Relaxed structures from a DFT study of interstitial V at the perfect screw dislocation in Si (Fd-3m)

They can include metastable forms and reference structures, such as a clean host or a free molecule. Learned potentials proposed many of the starting structures, and made any amorphous part.

The defect in the dipole's cell (Si576V, charge -3, net moment 1.5 μB), relaxed in r2SCAN:
577
Lattice="20.3435 -18.8596 1.9249 19.8426 18.8596 -1.9245 0 0 15.3992" pbc="T T T"
Si 28.888 9.803 -0.952
Si 13.279 8.978 -0.701
Si 26.655 9.057 -0.735
Si 13.273 6.62 -0.631
Si 15.502 9.775 -0.561
Si 24.415 13.006 -0.578
Si 17.755 5.874 -0.466
Si 24.428 5.917 -0.527
Si 19.974 6.681 -0.451
Si 19.971 9.037 -0.497
Si 22.193 9.842 -0.537
Si 15.505 12.132 -0.534
Si 22.192 12.2 -0.489
Si 17.725 12.933 -0.454
Si 17.78 3.52 -0.321
Si 17.711 15.287 -0.323
Si 19.922 16.103 -0.299
Si 26.688 -0.362 0.038
Si 15.73 0.362 -0.025
Si 39.069 0.385 0.004
Si 19.859 18.455 -0.049
Si 13.567 -0.459 0.052
Si 5.6 0.443 0.08
Si 24.649 -3.504 0.397
Si 13.507 -2.818 0.366
Si 28.789 0.548 0.436
Si 5.486 2.788 0.362
Si 34.514 3.487 0.38
Si 26.868 -2.688 0.537
Si 32.295 2.68 0.511
Si 11.32 -3.705 0.648
Si 7.717 3.512 0.611
Si 11.305 -6.026 0.721
Si 7.71 5.889 0.703
Si 29.146 -6.643 0.825
Si 30.003 6.66 0.855
Si 30.013 9.019 0.93
Si 9.054 -6.696 1.045
Si 9.925 6.662 1.044
Si 9.924 9.028 0.959
Si 31.349 -5.832 1.146
Si 31.338 -3.432 1.2
Si 27.744 6.012 1.194
Si 12.153 9.79 1.171
Si 25.543 9.844 1.237
Si 12.2 2.679 1.346
Si 27.648 3.701 1.32
Si 14.403 5.848 1.338
Si 25.545 12.208 1.298
Si 6.769 -2.668 1.376
Si 16.627 6.644 1.433
Si 23.314 6.705 1.408
Si 16.625 9 1.379
Si 23.314 9.062 1.372
Si 18.846 9.804 1.427
Si 14.381 12.918 1.376
Si 4.552 -3.491 1.497
Si 33.588 -2.78 1.508
Si 14.418 3.49 1.491
Si 21.094 5.901 1.482
Si 18.843 12.159 1.465
Si 21.061 12.965 1.458
Si 10.285 -0.554 1.607
Si 18.9 2.733 1.639
Si 25.497 2.792 1.577
Si 21.109 3.545 1.622
Si 21.038 15.319 1.597
Si 33.52 -0.44 1.825
Si 23.325 -0.386 1.927
Si 2.205 0.416 1.905
Si 12.403 0.354 1.886
Si 18.981 0.383 1.906
Si 25.488 0.432 1.86
Si 35.732 0.366 1.916
Si 16.776 -0.435 1.957
Si 6.678 -0.341 2.028
Si 19.167 -16.123 2.184
Si 21.375 -15.305 2.205
Si 21.278 -3.543 2.213
Si 16.831 -2.788 2.192
Si 21.349 -12.95 2.336
Si 19.089 -6.702 2.343
Si 14.621 -3.597 2.297
Si 23.487 -2.727 2.257
Si 35.653 2.709 2.253
Si 4.362 3.576 2.288
Si 16.883 -12.216 2.375
Si 23.567 -12.146 2.411
Si 16.876 -9.861 2.427
Si 23.567 -9.788 2.443
Si 19.097 -9.057 2.385
Si 14.631 -5.952 2.425
Si 21.307 -5.896 2.353
Si 14.661 -13.018 2.467
Si 25.792 -6.625 2.513
Si 10.158 -2.777 2.517
Si 12.406 -9.099 2.625
Si 25.787 -8.981 2.577
Si 12.415 -6.749 2.633
Si 28.04 -3.482 2.575
Si 31.152 3.484 2.556
Si 28.027 -5.851 2.697
Si 8.815 2.866 2.656
Si 31.146 5.845 2.706
Si 8.711 0.558 2.932
Si 28.758 0.573 2.901
Si 28.889 9.826 2.906
Si 7.935 -5.873 3.035
Si 11.056 5.854 3.035
Si 32.498 -6.71 3.072
Si 28.89 2.885 3.108
Si 13.272 9.008 3.144
Si 7.948 -3.503 3.155
Si 30.253 -2.746 3.189
Si 11.062 3.487 3.182
Si 13.278 6.644 3.218
Si 26.642 6.735 3.167
Si 26.653 9.085 3.151
Si 24.423 5.937 3.337
Si 15.504 9.778 3.285
Si 22.19 9.836 3.311
Si 15.503 12.131 3.307
Si 24.412 12.994 3.261
Si 34.716 -3.588 3.42
Si 17.749 5.868 3.383
Si 19.969 6.676 3.396
Si 19.968 9.032 3.351
Si 22.19 12.193 3.358
Si 17.722 12.937 3.394
Si 36.931 -2.784 3.537
Si 3.404 -2.721 3.477
Si 15.553 2.699 3.474
Si 17.769 3.512 3.527
Si 24.405 3.585 3.488
Si 17.704 15.292 3.522
Si 22.208 2.767 3.579
Si 19.916 16.104 3.552
Si 3.249 -0.381 3.82
Si 36.898 -0.431 3.783
Si 26.732 -0.337 3.753
Si 15.603 0.356 3.833
Si 22.274 0.416 3.837
Si 32.502 0.365 3.849
Si 39.1 0.385 3.835
Si 19.85 18.453 3.825
Si 13.379 -0.463 3.933
Si 20.088 -0.406 3.862
Si 5.413 0.437 3.899
Si 22.498 -16.094 4.104
Si 18.03 -15.343 4.135
Si 17.95 -3.573 4.132
Si 20.16 -2.757 4.109
Si 30.381 -0.54 4.143
Si 24.632 -3.491 4.242
Si 13.493 -2.808 4.215
Si 5.474 2.795 4.212
Si 34.519 3.489 4.243
Si 18.008 -12.988 4.278
Si 24.687 -12.93 4.338
Si 20.227 -12.18 4.27
Si 20.22 -9.824 4.311
Si 15.755 -6.731 4.338
Si 22.437 -6.661 4.302
Si 17.973 -5.927 4.262
Si 13.534 -12.244 4.438
Si 15.756 -9.087 4.368
Si 22.442 -9.019 4.353
Si 24.659 -5.852 4.395
Si 26.849 -2.667 4.359
Si 32.296 2.686 4.391
Si 26.909 -12.149 4.507
Si 13.536 -9.891 4.505
Si 26.911 -9.794 4.517
Si 11.262 -3.531 4.464
Si 7.658 3.682 4.497
Si 11.267 -5.907 4.558
Si 7.669 6.002 4.568
Si 29.146 -6.68 4.681
Si 30.014 6.652 4.698
Si 29.139 -9.039 4.759
Si 9.927 9.026 4.813
Si 30.017 9.014 4.772
Si 9.051 -6.671 4.905
Si 9.921 6.668 4.891
Si 31.397 -6.01 4.997
Si 27.788 5.912 5.041
Si 31.414 -3.689 5.052
Si 27.787 3.549 5.13
Si 12.158 9.774 5.052
Si 25.525 9.877 5.095
Si 6.78 -2.702 5.196
Si 12.208 2.65 5.225
Si 14.4 5.841 5.186
Si 16.623 9.001 5.229
Si 23.307 9.07 5.228
Si 25.53 12.227 5.157
Si 14.391 12.897 5.229
Si 4.558 -3.509 5.334
Si 14.425 3.476 5.346
Si 21.085 5.908 5.334
Si 16.625 6.643 5.284
Si 23.303 6.715 5.264
Si 18.847 9.805 5.275
Si 18.846 12.161 5.312
Si 21.067 12.969 5.307
Si 33.605 -2.817 5.353
Si 25.562 2.795 5.393
Si 21.048 15.326 5.442
Si 8.695 0.532 5.455
Si 18.888 2.735 5.49
Si 21.095 3.554 5.478
Si 33.67 -0.461 5.669
Si 6.577 -0.377 5.734
Si 18.958 0.384 5.737
Si 25.646 0.45 5.676
Si 16.77 -0.437 5.763
Si 23.433 -0.373 5.77
Si 2.21 0.413 5.804
Si 35.836 0.358 5.758
Si 12.304 0.323 5.881
Si 19.166 -16.125 6.021
Si 21.378 -15.314 6.048
Si 16.825 -2.787 6.034
Si 14.617 -3.599 6.141
Si 21.286 -3.533 6.067
Si 23.5 -2.717 6.115
Si 35.679 2.698 6.097
Si 4.36 3.574 6.142
Si 21.352 -12.959 6.184
Si 16.882 -12.214 6.228
Si 19.098 -9.052 6.237
Si 19.093 -6.697 6.197
Si 21.312 -5.889 6.205
Si 14.66 -13.015 6.326
Si 23.571 -12.155 6.261
Si 16.877 -9.857 6.28
Si 23.564 -9.8 6.292
Si 14.632 -5.953 6.267
Si 12.405 -9.092 6.449
Si 25.791 -9.018 6.421
Si 12.409 -6.735 6.438
Si 25.784 -6.656 6.356
Si 28 -3.506 6.391
Si 8.82 2.755 6.365
Si 31.132 3.48 6.429
Si 28.008 -5.871 6.538
Si 10.165 -2.884 6.51
Si 30.362 -0.576 6.643
Si 31.138 5.846 6.562
Si 10.27 -0.576 6.784
Si 28.893 9.804 6.753
Si 7.92 -5.868 6.897
Si 30.25 -2.886 6.894
Si 11.039 5.849 6.881
Si 32.508 -6.735 6.975
Si 7.917 -3.502 7.037
Si 11.028 3.48 7.006
Si 26.642 6.734 6.968
Si 13.279 8.976 7.003
Si 26.653 9.079 6.975
Si 28.909 2.798 7.054
Si 13.274 6.619 7.07
Si 15.503 9.773 7.14
Si 24.415 13.006 7.127
Si 17.754 5.877 7.236
Si 24.428 5.932 7.177
Si 19.969 9.04 7.205
Si 22.191 9.845 7.167
Si 15.506 12.129 7.166
Si 22.19 12.202 7.213
Si 17.726 12.931 7.246
Si 34.729 -3.616 7.264
Si 3.424 -2.723 7.32
Si 15.568 2.708 7.334
Si 24.441 3.579 7.313
Si 19.972 6.684 7.252
Si 36.933 -2.793 7.394
Si 22.228 2.769 7.411
Si 17.777 3.523 7.385
Si 17.713 15.286 7.373
Si 19.923 16.102 7.399
Si 32.402 0.304 7.537
Si 22.27 0.416 7.646
Si 3.38 -0.38 7.68
Si 20.068 -0.404 7.692
Si 26.644 -0.37 7.697
Si 36.891 -0.444 7.663
Si 15.73 0.365 7.678
Si 39.078 0.382 7.698
Si 19.86 18.454 7.65
Si 13.567 -0.457 7.754
Si 5.602 0.442 7.78
Si 28.757 0.579 7.9
Si 22.495 -16.093 7.959
Si 18.046 -15.341 7.979
Si 17.942 -3.568 7.98
Si 20.153 -2.755 7.956
Si 18.012 -12.988 8.126
Si 20.23 -12.181 8.116
Si 17.967 -5.924 8.112
Si 24.638 -3.507 8.093
Si 13.508 -2.816 8.067
Si 5.486 2.786 8.061
Si 34.527 3.463 8.077
Si 24.688 -12.931 8.197
Si 20.222 -9.826 8.16
Si 15.752 -9.085 8.22
Si 22.442 -9.021 8.201
Si 15.748 -6.729 8.189
Si 22.436 -6.665 8.152
Si 24.659 -5.865 8.241
Si 26.859 -2.696 8.224
Si 32.313 2.618 8.197
Si 13.526 -12.233 8.29
Si 11.322 -3.703 8.35
Si 7.716 3.51 8.312
Si 26.904 -12.133 8.405
Si 13.524 -9.869 8.353
Si 26.907 -9.783 8.394
Si 11.307 -6.023 8.423
Si 7.71 5.886 8.404
Si 29.14 -6.677 8.527
Si 29.142 -9.039 8.612
Si 30.023 6.647 8.564
Si 30.024 9.012 8.632
Si 9.057 -6.694 8.75
Si 9.924 6.657 8.747
Si 9.924 9.022 8.666
Si 31.364 -5.929 8.855
Si 31.369 -3.567 8.906
Si 27.731 3.7 8.928
Si 27.76 6.018 8.881
Si 12.157 9.774 8.887
Si 25.544 9.845 8.948
Si 12.198 2.68 9.048
Si 14.402 5.85 9.042
Si 25.546 12.209 9.005
Si 6.769 -2.667 9.077
Si 16.625 6.647 9.136
Si 23.315 6.707 9.113
Si 16.623 9.003 9.083
Si 23.314 9.063 9.076
Si 18.844 9.806 9.129
Si 14.385 12.912 9.081
Si 4.551 -3.49 9.199
Si 33.603 -2.852 9.184
Si 25.551 2.795 9.247
Si 14.416 3.491 9.194
Si 21.095 5.903 9.185
Si 18.841 12.161 9.168
Si 21.059 12.967 9.161
Si 10.285 -0.553 9.307
Si 18.906 2.734 9.34
Si 21.118 3.547 9.324
Si 21.036 15.321 9.299
Si 33.517 -0.524 9.429
Si 25.494 0.439 9.543
Si 23.329 -0.382 9.621
Si 35.724 0.338 9.59
Si 2.206 0.416 9.604
Si 12.402 0.355 9.587
Si 18.982 0.385 9.614
Si 16.776 -0.433 9.661
Si 6.677 -0.341 9.729
Si 19.174 -16.126 9.868
Si 21.379 -15.307 9.898
Si 21.278 -3.542 9.913
Si 16.832 -2.787 9.894
Si 35.691 2.687 9.929
Si 21.348 -12.952 10.035
Si 19.089 -6.704 10.044
Si 14.621 -3.595 9.998
Si 23.489 -2.723 9.957
Si 4.362 3.577 9.987
Si 16.878 -12.226 10.076
Si 23.565 -12.149 10.111
Si 16.873 -9.867 10.128
Si 23.564 -9.792 10.143
Si 19.096 -9.06 10.086
Si 14.633 -5.95 10.126
Si 21.308 -5.896 10.054
Si 14.655 -13.034 10.166
Si 25.786 -6.635 10.211
Si 10.157 -2.777 10.218
Si 31.172 3.428 10.226
Si 12.412 -9.097 10.327
Si 25.784 -8.989 10.277
Si 12.417 -6.747 10.335
Si 28.013 -3.513 10.259
Si 28.022 -5.875 10.394
Si 28.758 0.531 10.366
Si 8.813 2.866 10.357
Si 31.151 5.806 10.424
Si 8.71 0.558 10.634
Si 28.892 9.818 10.605
Si 7.935 -5.872 10.737
Si 11.055 5.854 10.739
Si 32.506 -6.731 10.801
Si 30.246 -2.862 10.842
Si 28.866 2.861 10.77
Si 7.948 -3.502 10.857
Si 11.06 3.487 10.885
Si 13.277 6.644 10.926
Si 26.658 6.7 10.873
Si 13.273 9.007 10.859
Si 26.663 9.061 10.852
Si 24.431 5.926 11.035
Si 15.502 9.783 10.992
Si 22.189 9.836 11.013
Si 15.5 12.138 11.02
Si 24.411 12.995 10.965
Si 34.724 -3.594 11.128
Si 17.748 5.868 11.083
Si 19.968 6.676 11.097
Si 19.967 9.032 11.052
Si 22.189 12.193 11.06
Si 17.72 12.94 11.099
Si 36.937 -2.789 11.237
Si 3.402 -2.719 11.179
Si 15.554 2.699 11.173
Si 17.77 3.512 11.226
Si 24.448 3.573 11.176
Si 17.702 15.295 11.23
Si 22.237 2.763 11.271
Si 19.914 16.107 11.256
Si 26.772 -0.347 11.397
Si 30.394 -0.63 11.545
Si 3.247 -0.379 11.522
Si 36.886 -0.437 11.478
Si 32.59 0.281 11.451
Si 15.602 0.356 11.535
Si 22.295 0.413 11.542
Si 39.092 0.383 11.53
Si 19.84 18.457 11.526
Si 13.378 -0.464 11.633
Si 20.102 -0.406 11.564
Si 5.411 0.439 11.6
Si 22.498 -16.094 11.801
Si 18.056 -15.35 11.823
Si 17.952 -3.574 11.832
Si 20.164 -2.758 11.81
Si 24.639 -3.486 11.938
Si 13.492 -2.809 11.916
Si 32.491 2.584 11.946
Si 5.471 2.797 11.913
Si 34.63 3.49 11.931
Si 18.008 -12.994 11.977
Si 24.688 -12.928 12.038
Si 20.228 -12.182 11.97
Si 20.221 -9.825 12.012
Si 15.754 -6.736 12.039
Si 22.441 -6.658 12.002
Si 17.972 -5.93 11.962
Si 13.532 -12.261 12.138
Si 15.753 -9.095 12.07
Si 22.444 -9.017 12.053
Si 24.664 -5.848 12.095
Si 26.861 -2.666 12.054
Si 26.911 -12.146 12.208
Si 13.533 -9.903 12.206
Si 26.912 -9.79 12.219
Si 11.261 -3.532 12.165
Si 7.657 3.684 12.197
Si 11.267 -5.909 12.259
Si 7.67 6.005 12.269
Si 29.146 -6.673 12.388
V 30.353 1.638 12.357
Si 30.018 6.633 12.402
Si 29.141 -9.033 12.463
Si 9.928 9.035 12.516
Si 30.014 9 12.47
Si 9.051 -6.677 12.604
Si 9.921 6.675 12.592
Si 31.392 -5.984 12.709
Si 27.811 5.846 12.74
Si 31.414 -3.653 12.776
Si 12.154 9.795 12.759
Si 25.529 9.865 12.79
Si 6.778 -2.7 12.896
Si 12.208 2.648 12.925
Si 27.803 3.457 12.887
Si 14.401 5.837 12.888
Si 16.624 9.001 12.93
Si 23.309 9.062 12.924
Si 25.532 12.219 12.854
Si 14.384 12.92 12.939
Si 4.557 -3.507 13.036
Si 14.425 3.474 13.046
Si 21.088 5.903 13.031
Si 16.624 6.642 12.985
Si 23.306 6.705 12.961
Si 18.847 9.805 12.976
Si 18.846 12.162 13.014
Si 21.066 12.971 13.007
Si 33.615 -2.806 13.059
Si 25.563 2.767 13.106
Si 21.047 15.327 13.144
Si 8.694 0.533 13.155
Si 18.895 2.732 13.183
Si 21.104 3.548 13.167
Si 33.651 -0.453 13.398
Si 6.575 -0.375 13.434
Si 18.963 0.381 13.434
Si 25.71 0.428 13.373
Si 16.774 -0.439 13.461
Si 23.474 -0.379 13.468
Si 35.827 0.349 13.458
Si 2.203 0.416 13.504
Si 12.302 0.322 13.58
Si 19.173 -16.127 13.722
Si 21.382 -15.312 13.748
Si 16.825 -2.79 13.733
Si 14.616 -3.602 13.841
Si 21.292 -3.534 13.767
Si 23.509 -2.721 13.816
Si 35.698 2.688 13.825
Si 4.359 3.578 13.843
Si 21.356 -12.955 13.884
Si 16.884 -12.219 13.929
Si 19.098 -9.054 13.938
Si 19.093 -6.698 13.897
Si 21.314 -5.889 13.905
Si 14.657 -13.016 14.033
Si 23.575 -12.148 13.961
Si 16.876 -9.861 13.981
Si 23.572 -9.79 13.992
Si 14.63 -5.957 13.966
Si 12.401 -9.101 14.149
Si 25.8 -8.999 14.121
Si 12.406 -6.742 14.137
Si 25.802 -6.631 14.057
Si 28.032 -3.442 14.087
Si 8.82 2.755 14.064
Si 28.027 -5.822 14.237
Si 10.164 -2.884 14.209
Si 30.966 3.43 14.187
Si 31.1 5.801 14.272
Si 30.39 -0.28 14.367
Si 30.261 -2.666 14.542
Si 10.268 -0.577 14.484
Si 7.919 -5.869 14.594
Si 11.039 5.85 14.579
Si 32.498 -6.704 14.689
Si 7.916 -3.503 14.735
Si 11.028 3.481 14.705
Si 26.649 6.703 14.661
Si 28.842 2.757 14.926
Si 34.718 -3.587 14.99
Si 3.422 -2.72 15.02
Si 15.571 2.705 15.03
Si 24.428 3.563 15.017
Si 36.93 -2.784 15.102
Si 22.218 2.76 15.109
Si 22.285 0.407 15.339
Si 32.44 0.366 15.308
Si 3.376 -0.377 15.378
Si 20.077 -0.409 15.387
Si 36.879 -0.435 15.376
Si 22.492 -16.09 15.663
Si 18.058 -15.342 15.685
Si 17.942 -3.571 15.678
Si 20.154 -2.759 15.655
Si 18.015 -12.988 15.828
Si 20.232 -12.179 15.816
Si 17.963 -5.929 15.811
Si 24.691 -12.925 15.897
Si 20.224 -9.825 15.859
Si 15.742 -9.096 15.919
Si 22.445 -9.019 15.901
Si 15.743 -6.737 15.888
Si 22.44 -6.663 15.851
Si 24.662 -5.86 15.942
Si 13.496 -12.261 15.996
Si 26.907 -12.123 16.104
Si 13.511 -9.89 16.052
Si 26.913 -9.769 16.093
Si 29.146 -9.013 16.31
